Calculated properties

Crystal, System, Functional, Remark, Result
Ga_Hf defect near the interface between amorphous HfO₂ and the amorphous In₃GaZn₂O₈ beneath it, "distance to interface 2 = 0.7 Å, in a-HfO₂, O coordination number 8", HSE06, one site in one model; this method missed its lab check; includes rebonding, "vertical defect level above the valence band edge of amorphous In₃GaZn₂O₈, charge state 0 to -1 2.82 eV; E_relax after vertical transition (0 → -1) 1.74 eV; vertical defect level above the valence band edge of amorphous In₃GaZn₂O₈, charge state -1 to 0 0.20 eV; E_relax after vertical transition (-1 → 0) 0.88 eV; ΔQ = (Σ mi ΔR_i²)^½ between charge states 0 and -1 6.6 amu^½ Å"
interstitial O near the interface of amorphous Al2O3 on amorphous In3GaZn2O8, "3.4 Å into the amorphous In3GaZn2O8 from interface 2, bonded to 1 In + 1 O + 1 Zn at charge 0, bonded to 1 In + 2 Zn at charge -2", HSE06, one site in one model; a metastable level; the glass itself may hold the carrier; the defect moves or rebonds away from this site; not converged with the cell's size; its depth differs with its charge; this method missed its lab check; includes rebonding, "vertical defect level above the valence band edge of amorphous In₃GaZn₂O₈, charge state -1 to -2 3.19 eV; E_relax after vertical transition (-1 → -2) 2.40 eV; ΔQ = (Σ mi ΔR_i²)^½ between charge states -1 and -2 9.9 amu^½ Å"